## melt-quenched amorphous InGaZnO4 (quench rate 3 K/ps), O atom (bonded to 2 Ga and 1 Zn; 2.48 Å from the defect) at an O vacancy (charge 0; the missing O was bonded to 1 In, 1 Ga and 2 Zn; nearest metals In at 1.5 Å, Ga at 1.8 Å, Zn at 2.2 Å, Zn at 2.7 Å and Ga at 3.5 Å)
DFT (r2SCAN) results
remark: such values missed their lab check; a learned potential made the glass; includes a lasting rearrangement of the glass
¹⁷O quadrupole coupling C_Q (eQV_zz/h): -3.86 MHz
ηQ: 0.77